Calculated properties

Gd₂Fe₁₂P₇ (space group Pm) by DFT-r2SCAN -> bulk modulus B_0 123 GPa
distorted infinite-layer CaFeO₂ by DFT-r2SCAN -> bulk modulus B_0 103 GPa
Ce₃HfSb₅ (space group P6₃/mcm) by DFT-r2SCAN -> bulk modulus B_0 62 GPa
VRh3 (space group Pm-3m) by DFT-r2SCAN -> bulk modulus B_0 280 GPa